Calculated properties

hybrid DFT (HSE06) predicts that a complex of S on the O site and Zr on the Si site in alpha-quartz SiO2 (charge +3, spin 1/2, about C1 symmetry, nucleus: Zr with 6 O at 1.88 to 2.63 Å, part of the defect, 3.82 Å from the atom with the most spin) (remark: the isotropic part is numerically unsure by about 3 MHz; the isotropic part lacks core polarization) has a ⁹¹Zr isotropic hyperfine coupling constant of 0.77 MHz.
PBEsol on HSE06 geometries gives a complex of La on the Zr site and H in an interstitial position in monoclinic ZrO2 (charge -1, spin 1/2, about C1 symmetry, nucleus: Zr with 7 O at 2.14 to 2.23 Å and 1 H at 2.37 Å, with the most spin) (remark: hardly checked against measurements for such a metal; this charge is never the stable one; much of the isotropic part may be the PAW potential's error; the isotropic part is numerically unsure by about 3 MHz; the orbital term is left out, and may be large; the isotropic part lacks core polarization) a ⁹¹Zr isotropic hyperfine coupling constant of 36.7 MHz.
hybrid DFT (HSE06) gives F on O's site next to W on Hf's site in HfZrO4 (Pc) (polar orthorhombic phase, Hf and Zr in alternate (001) planes, charge 0, spin 3/2, on the O site with 2 Hf and 1 Zr at a mean 2.11 Å, about C1 symmetry, nucleus: Zr with 7 O at 2.04 to 2.25 Å, 3.35 Å from the atom with the most spin) (remark: hardly checked against measurements for such a metal; the isotropic part is numerically unsure by about 3 MHz; the isotropic part lacks core polarization) a ⁹¹Zr isotropic hyperfine coupling constant of -6.38 MHz.
r²SCAN on HSE06 geometries gives an oxygen divacancy in ZrSiO4 (I41/amd, No. 141) (charge +1, spin 1/2, about C2v symmetry, nucleus: Zr with 7 O at 2.05 to 2.25 Å, 3.7 Å from the atom with the most spin, mean of 2 alike) (remark: hardly checked against measurements for such a metal; much of the isotropic part may be the PAW potential's error; the isotropic part is numerically unsure by about 3 MHz; the orbital term is left out, and may be large; the isotropic part lacks core polarization; in a test radical the isotropic part was over 25% off the all-electron value) a ⁹¹Zr isotropic hyperfine coupling constant of -13.4 MHz.
r²SCAN on HSE06 geometries predicts that Zn on Al's site next to Zr on Al's site in wurtzite AlN (P63mc) (charge +1, spin 1/2, about Cs symmetry, nucleus: Zr with 5 N at 2.03 to 2.93 Å, part of the defect, 4.98 Å from the atom with the most spin) (remark: the isotropic part is numerically unsure by about 3 MHz; the isotropic part lacks core polarization; in a test radical the isotropic part was over 25% off the all-electron value) has a ⁹¹Zr isotropic hyperfine coupling constant of -11.3 MHz.
r²SCAN on HSE06 geometries predicts that F on O's site next to Zr on La's site in hexagonal La2O3 (P-3m1) (charge +1, spin 1/2, on the O site with 6 La at a mean 2.73 Å, about C1 symmetry, nucleus: Zr with 5 O at 2.06 to 2.16 Å, part of the defect and with the most spin) (remark: hardly checked against measurements for such a metal; much of the isotropic part may be the PAW potential's error; the isotropic part is numerically unsure by about 3 MHz; the orbital term is left out, and may be large; the isotropic part lacks core polarization; in a test radical the isotropic part was over 25% off the all-electron value) has a ⁹¹Zr isotropic hyperfine coupling constant of -51.5 MHz.
PBEsol on HSE06 geometries predicts that a complex of F on the O site and Zr on the Hf site in HfO2 (Pca21, No. 29) (charge 0, spin 1/2, on the O site with 3 Hf at a mean 2.10 Å, about C1 symmetry, nucleus: Zr with 6 O at 2.10 to 2.38 Å and 1 F at 2.21 Å, part of the defect and with the most spin) (remark: hardly checked against measurements for such a metal; much of the isotropic part may be the PAW potential's error; the isotropic part is numerically unsure by about 3 MHz; the electron may be partly the host's own; the orbital term is left out, and may be large; the isotropic part lacks core polarization) has a ⁹¹Zr isotropic hyperfine coupling constant of 57.0 MHz.